{"formula": "monoclinic Ta₂Ge₃", "sg": "C2/m", "xc": "r²SCAN", "avg. NN distance at the Ge site (12 neighbors) [angstrom]": 2.882}
{"formula": "trigonal Zr₃Hf₂N₄", "sg": "P-3m1", "case": "pressurized to 3 GPa", "xc": "GGA-PBEsol", "electronic DOS in a window of about ±0.2 eV centered on the Fermi energy [states/eV per atom]": 0.468}